DFT results

dehydrated a-SiO2 surface carrying free OH groups (1.4 per nm²) alongside strained, exposed Si atoms, O atom (in C7H5CoO2; bonded to C) of reacted CoCp(CO)2 (inserted into a surface Si-O bond), 0.69 nm⁻² coverage
functional: r2SCAN on r2SCAN+rVV10 geometries
remark: one small patch, and a learned potential made the glass; the surface is metastable, as it has a lower form; other products may be lower
ground-state Bader charge of O: -1.19 e
QTAIM charge of O in the presence of the core hole, including the hole's charge: -0.71 e
number of electrons gained by the adsorbate on core-hole formation from Bader analysis, which overestimates the charge transfer: 0.27

monoclinic HfO2 (space group P21/c), C–N complex (C_O–N_O), defect charge +1, O site with CN = 3, host d(O–Hf) = 2.04–2.14 Å
functional: r2SCAN
Bader charge of one O atom 3.9 Å from the defect center: -1.30 e
Bader charge of one O atom 4.3 Å from the defect center: -1.34 e

amorphous Al2O3 with 7.2 OH groups/nm², surface O atom (bonded to H and Al, and to Ta of the adsorbate; 0.6 Å below the adsorbate-free surface's top heavy atom) beside reacted Ta(NMe2)5 (turned into C10H31N5Ta (with H from the slab, on O)), 0.45 nm⁻² coverage
functional: r2SCAN on r2SCAN+rVV10 geometries
remark: one small patch, and a learned potential made the glass; the surface is metastable, as it has a lower form; other products may be lower
ground-state Bader charge of O: -1.40 e
QTAIM charge of O in the presence of the core hole, including the hole's charge: -1.05 e

OH-terminated m-ZrO2(-111) (4.5 bridging OH nm⁻²), O atom (in C4H10O3P; bonded to P; accepting an H bond from O) of reacted BuPO3H2 (split into C4H10O3P (on Zr) and H (on O)), 0.75 nm⁻² coverage
functional: r2SCAN on r2SCAN+rVV10 geometries
remark: other products may be lower
ground-state Bader charge of O: -1.49 e
QTAIM charge of O in the presence of the core hole, including the hole's charge: -0.83 e
number of electrons gained by the adsorbate on core-hole formation from Bader analysis, which overestimates the charge transfer: 0.17

InGaZnO4 (space group P2/m), Sn on Ga's site next to Zn on Ga's site, Ga and Zn ordered in rows, charge 0, atom: O with 3 Zn at 1.99 to 2.05 Å and 1 Sn at 2.07 Å, 2.0 Å from the defect
functional: r2SCAN
ground-state Bader charge of O: -1.29 e
defect-induced change in the Bader charge on oxygen: 0.01 e